compound	symmetry	system	functional	remark	result
gamma′-trinickel aluminide	-	lithium substituting for aluminum (LiAl), sublattice concentration 1/8	MS-PBEl	-	density of states within about 0.4 eV of the Fermi level 0.591 states/eV per atom; spin polarisation near the Fermi level -43.16 %; net spin moment of the cell 8.35 μB; largest spin moment on one atom 0.408 μB
Au2Ba6IrPt	R3, rhombohedral	-	r2SCAN	-	formation energy -0.55 eV per atom
HgS3Te2Zn4	R3m, rhombohedral	(11-20)-oriented surface, 4.1-Å-thick slab	r2SCAN	-	surface energy 0.21 J/m²
CuHfPd2	Pmmn, orthorhombic	(100)-oriented surface, 9.1-Å-thick slab	HSE06	doubtful: it includes the strain energy of another functional's geometry	surface energy 1.65 J/m²